Calculated properties

| Compound | Symmetry | Case | Theory | Remark | Result |
|---|---|---|---|---|---|
| amorphous Al2O3 film on amorphous SiO2 | - | interstitial H (charge +1; 1.5 Å into the amorphous SiO2 from the interface; nearest its centre are H at 0.0 Å, O at 1.0 Å and O at 2.0 Å) in a stack | PBEsol on HSE06 geometries | atoms' shifts narrowly missed their lab check; one small model of the interface; includes a wider rearrangement of the stack | defect-induced Si 2p BE shift in the initial-state approximation (one atom, 3.0 Å from the defect center) 0.44 eV; defect-induced O 1s BE shift in the initial-state approximation (one atom, 3.1 Å from the defect center) 0.38 eV; defect-induced O 1s BE shift in the initial-state approximation (one atom, 3.2 Å from the defect center) 0.09 eV; defect-induced O 1s core-level binding energy shift (initial-state approximation, single atom at 3.3 Å from the defect centre, lower-valued of 2 groups there) 0.37 eV; defect-induced chemical shift of the oxygen 1s binding energy (initial state, one atom, higher-valued of 2 environments at 3.3 Å from the defect centre) 0.48 eV; defect-induced Si 2p BE shift in the initial-state approximation (one atom, 3.4 Å from the defect center) 0.56 eV |
| *CH3CH(CH3)CH3 → *CH3CH(CH2)CH3 + *H on the Al/Rh-terminated RhAl(110) facet | - | - | RPBE//rev-vdW-DF2 | - | TS energy vs. gas-phase reactant 1.28 eV |
| the reaction NiO* → Ni* + O* on Ni(111) | - | - | rev-vdW-DF2 | this method puts whole depositions too far uphill | ΔE_rxn (species adsorbed separately) -0.15 eV |
| TiN(111), with a full layer of O in the places of the next N, and H on one O in three | - | reaction O-H* + SiMe2(NMe2)2 → O-SiMe2(NMe2)* + HNMe2 (SiMe2(NMe2)2 = bis(dimethylamino)dimethylsilane), 0.93 nm² cell, gas at 10 Pa | transition-state theory on rev-vdW-DF2//r2SCAN+rVV10 | this method missed its lab check on sticking probabilities; from a constrained structure, not a true saddle; with estimated vibrations | k_B T² d ln k/dT for the reaction from the adsorbed state at 250 °C 1.53 eV; log10 of the rate constant from the adsorbed state in s⁻¹ at 250 °C -1.5; log10 of the reaction probability per surface collision at 250 °C -10.5 |
| O vacancy with 2 added H atoms near the amorphous Al2O3/amorphous InGaZnO4 interface | - | 2.5 Å deep in a-InGaZnO4, measured from interface 2 | r²SCAN | one site in one model; a nearby site is lower; a lower state of another sort isn't counted; a lower structure may be missing; the passivant doesn't stay bonded at the defect; includes a wider rearrangement of the stack; an unsure charge correction; not checked against measurements | defect passivation energy, H2 molecule reference, mid-gap Fermi level of amorphous InGaZnO4 (negative = energy released) -2.64 eV |
| Al7BN8 | Cm | interstitial Mg, an ordered alloy | r2SCAN with HSE06 band edges | a lower state may be missing; the guest may have taken a host atom's site; the carriers may be the host's own; the host's gap may be too narrow | (+/2+) defect level above the top of the valence band 2.90 eV; (+/2+) defect level below the bottom of the conduction band 2.19 eV; (0/+) defect level above the top of the valence band 3.17 eV; (0/+) defect level below the bottom of the conduction band 1.91 eV |
| free-standing 1T-SnSe2 monolayer with Si at the Sn site | - | - | HSE06 | such values missed their lab check | (0/2+) defect level above the top of the valence band 0.19 eV; (0/2+) defect level below the bottom of the conduction band 1.33 eV; (+2/0) charge transition level relative to the vacuum level -6.39 eV |
| gas-phase DEA reaction SbCl2I + e⁻ → SbClI + Cl⁻ | - | - | ωB97M-V//ωB97X-D3(BJ) | not checked against measurements | minimum energy thermochemically required for the reaction at 0 K -0.33 eV |
| decomposition of surface-bound SiClI2 to SiI2* and Cl* on Ru/Si-terminated CsCl-type RuSi (110) | - | - | r2SCAN+rVV10//rev-vdW-DF2 | not checked against measurements | ΔE_rxn (species adsorbed separately) 1.04 eV |
| otherwise hydrogen-terminated 4H-SiC(0001) surface with steps one bilayer high | - | reaction SiH2Cl* + H* → SiH2* + HCl(g) (elimination from an adsorbed fragment; the group's Cl leaves with the other site's H, and its Si atom bonds to that site) at two neighbouring atoms of a step's edge (C-SiH2Cl and C-H), lateral cell area of 2.62 nm² | r2SCAN+rVV10 | the reference surface relaxed to a lower form | d_Si-C (new bond, final state) 1.98 Å |
| Si(100)-(2×1), with one Cl on each dimer atom | - | etch step (*Ge)SiCl3 + Cl(g) → *Ge• + SiCl4(g) (Cl• breaking the last Si-Ge back bond, from the Si side; once the site has reacted with 2 Cl2; Ge in place of three of the site's Si neighbours), 1.18 nm² cell | HSE06-D3(BJ)//r2SCAN+rVV10 with a ωB97M-V cluster correction | not checked against measurements; includes the strain of a crowded layer; other bonds change too | desorption energy (E_des) of the gas-phase product 0.39 eV |
| beta-Si3N4 | - | germanium on the silicon site, defect charge -2, off-center Ge resembling an interstitial next to a vacancy, scattering by free carriers excluded, 1e20 defects per cm³, mean over crystal directions | r2SCAN + T-matrix and Boltzmann transport | this method missed its lab check on dopants that give free carriers; the defect's scattering is probably a little low; may not be converged in the phonon mesh; this method makes the pure crystal's conductivity far too high | lattice thermal conductivity at room temperature with defect scattering from force-constant changes only 102 W/(m·K) |
| AlN(10-10) passivated with one NH2 group on every outermost Al and one H atom on every outermost N | - | band of the scissor of NH2 bonded to Al (3 modes per cell) at the reacting site before the step N-H* + Hf(NEtMe)4 → N-Hf(NEtMe)3* + HNEtMe, A_cell = 0.9 nm² | r2SCAN+rVV10 | not checked against measurements | I_IR per cell (E ⊥ surface) 56 km/mol |
| vanadium on Mo's site beside O on S's site in free-standing monolayer 2H-MoS2 | - | - | dielectric-dependent range-separated hybrid r2SCAN | such values missed their lab check | (0/+) defect level above the top of the valence band 0.14 eV; (0/+) defect level below the bottom of the conduction band 2.62 eV; (+1/0) charge transition level relative to the vacuum level -6.52 eV; (-/0) defect level above the top of the valence band 1.16 eV; (-/0) defect level below the bottom of the conduction band 1.60 eV; (0/-1) charge transition level relative to the vacuum level -5.50 eV |
| amorphous SiO2 with 4.1 OH per nm² | - | tricarbonyl(cycloheptatriene)molybdenum adsorbed on a full inhibitor layer of bis(dimethylamino)dimethylsilane (bound by SiMe2(NMe2)2 + H* → SiC4H12N* + C2H7N; 2.1 per nm²), less one molecule per cell,, 1.45 nm² cell, gas at 10 Pa | transition-state theory on ωB97M-V//r2SCAN+rVV10 | not checked against measurements; one patch of a glass that a learned potential made; the reference layer relaxed to a lower form; the slab has a lower form; with estimated vibrations | log10 θ_eq of the intact molecule at 250 °C, neglecting reactions -6.3 |
| O3 on acac-precovered Ir(111) (3.1 acac/nm²) | - | 1.61 nm² cell, acac: acetylacetonate | rev-vdW-DF2 | the layer rearranges into a higher form than its reference, and a lower one may exist; an adsorbed state may be short-lived; it may split as it lands; the layer has a lower arrangement that the search missed; the search may have missed a lower arrangement of the layer | net adsorbate charge (Bader partitioning of the electron density) -0.94 e; ΔΦ_ads 0.06 eV; upper end of the adsorbate's harmonic vibrational spectrum 736 1/cm |
| amorphous indium-gallium oxide (1:5 In:Ga) | - | O atom (of a hydroxyl; neighbours Ga at 1.98 Å (which has 5 O), In at 2.29 Å (5 O), In at 2.57 Å (4 O); H at 0.976 Å; 0.98 Å from the defect) at interstitial H (charge -1; as a hydroxyl; nearest metals Ga at 2.6 Å, Ga at 2.6 Å, In at 2.8 Å, Ga at 3.1 Å and Ga at 3.1 Å) | LAK ΔSCF on r2SCAN geometries | a learned potential made the glass; metals trap two of the electrons, and in HSE06 such forms are almost never as stable as charge +1; without the cell's charged background, about 0.2 eV higher per unit of positive charge | oxygen 1s core-level binding energy minus its mean value in the film without defects 0.34 eV |
| gaseous TaF2 | - | name: tantalum difluoride | ωB97M-V//ωB97X-D3(BJ) | the doublet is spin-contaminated, so the true gap may differ much; a ground state's spin is unsure | E_el(doublet) − E_el(quartet) -0.05 eV |
| gas-phase ion-pair formation e⁻ + RhCp(CO)(OH2) → RhCp(OH2)⁻ (as loosely held pieces) + CO⁺ + e⁻ | - | - | PBE0-D3(BJ)//ωB97X-D3(BJ) | not checked against measurements | minimum energy thermochemically required for the reaction at 0 K 15.70 eV |
| reaction NH3* + I* → NH2* + HI* on Si-terminated ZrSi2(021) (axes c < a < b) | - | - | rev-vdW-DF2 | not checked against measurements | ΔE_rxn (species adsorbed separately) 0.88 eV |
| the gas-phase reaction SiCl3OC(CH3)(CHC(CH3)(O)) → CH3CCC(CH3)O + SiCl3OH | - | - | ωB97M-V//PBE0-D3(BJ) | not checked against measurements | Δ_rH(298 K) 142.8 kJ mol⁻¹ |
| neutral Be atom interacting with a neutral Fe atom in vacuum | - | most stable electronic state found, E = 0 for the dissociated atoms | scalar-relativistic MP2 | not checked against measurements; less sure, as one determinant describes the pair poorly | E_int at R = 1.4 Å 1.973 eV |
| hexagonal GaN | - | gallium antisite on the nitrogen site, charge -1, spin 1/2, about Cs symmetry, nucleus: Ga with 4 Ga at 2.20 to 2.26 Å, part of the defect and with the most spin | HSE06 | the isotropic part lacks core polarization | principal value of A(⁶⁹Ga) closest to zero 203 MHz; gallium-69 hyperfine parameter along the principal axis of second-strongest coupling -207 MHz; ⁶⁹Ga principal hyperfine coupling constant (largest in magnitude) -209 MHz |
| gas-phase dissociative electron attachment e⁻ + GeMeI2 → GeMeI + I⁻ | - | - | r2SCAN-D4//ωB97X-D3(BJ) | not checked against measurements | minimum energy thermochemically required for the reaction at 0 K -1.32 eV |
| cyclo-[C(CH(CH3)2)CH2CH2C(CH3)CHCH] on Ru(10-11) | - | - | detailed balance with unit sticking on r2SCAN+rVV10//rev-vdW-DF2 | the same calculation in rev-vdW-DF2 missed its lab check on binding energies; some starts fell apart, so it may be short-lived | log₁₀ of the desorption rate coefficient in s⁻¹ at 200 °C -18.1; log₁₀ of the desorption rate coefficient in s⁻¹ at 300 °C -11.6; log₁₀ of the desorption rate coefficient in s⁻¹ at 400 °C -7.0 |
| Pd | Fm-3m | one carbon atom captured by a single vacancy, equilibrium vacancies, 1 bar CH4 + 1 bar H2, compound formation excluded | r²SCAN | not checked against measurements; run without spin, though r2SCAN would give the crystal moments; a site further from the vacancy may bind it more | common logarithm of the equilibrium C-to-host atom ratio in solid solution at 100 °C -27.5; common logarithm of the equilibrium C-to-host atom ratio in solid solution at 400 °C -12.5; common logarithm of the equilibrium C-to-host atom ratio in solid solution at 800 °C -5.3 |
| gas-phase reaction e + NiO → Ni⁺ + O + 2e | - | - | r2SCAN-D4//ωB97X-D3(BJ) | not checked against measurements; the double hybrid and the other functionals disagree | minimum energy thermochemically required for the reaction at 0 K 12.57 eV |
| gas-phase dissociative ionization e⁻ + AlHEt → AlH⁺ + C2H5 + 2 e⁻ | - | - | r2SCAN-D4//ωB97X-D3(BJ) | not checked against measurements | minimum energy thermochemically required for the reaction at 0 K 9.84 eV |
| gaseous MoCl3(OtBu)⁺ | - | doublet, cation of: (tert-butoxo)trichloromolybdenum | ωB97X-D3(BJ) | - | distance from the Mo centre to the nearest ligand Cl atom 2.176 Å; longest centre–ligand distance r_max(Mo–Cl) 2.189 Å; Mo–O distance 1.732 Å; smallest chlorine–molybdenum–chlorine angle 102 °; largest angle subtended at Mo by two Cl atoms 110 °; narrowest Cl–Mo–O angle 106 ° |
| vacancy-compensated Cr-doped Pca2₁ ZrO2, Cr on 6.25% of cation sites and vacancies on 1.56% of O sites | - | zero pressure, single Zr30Cr2O63 SQS realization, uniform (no nucleation or domain walls) switching through the tetragonal phase | r2SCAN+rVV10 | not checked against measurements | ferroelectric switching barrier 69.0 meV per formula unit; energy difference between the reversed and initial states at fixed dopant positions 29.2 meV per formula unit; half of the polarisation reversal 2P_s along the c-axis 47.2 μC cm⁻² |
| near-interface H interstitial at coherently strained Al0.25Ga0.75N on GaN(0001) | - | 5.0 Å into the Al0.25Ga0.75N from interface 1, the Ga face, (0001), of GaN against Al0.25Ga0.75N, bonded to 1 Ga + 1 N at charge +1, bonded to 1 Al + 2 Ga at charge -1 | HSE06 | one site in one model; this method missed its lab check; includes rebonding | configuration-coordinate difference ΔQ between the +1 and -1 charge states 7.6 amu^½ Å |
| CsCl-type RuAl(110) / about 10 Å of melt-quenched Ti2ON / CsCl-type RuAl(110) junction | - | small samples, N = 3, lowest-energy one taken, film stack named from the bottom layer upward, close-packed directions parallel | r2SCAN + Landauer transport | this method missed its lab check on sharp joins of pure metals; a learned potential made the glass; the film is partly ordered | resistance–area product (RA) 7.59 fΩ m²; R̄ 91.2 %; Landauer conductance per unit area 0.1201 ×10¹⁵ S/m² |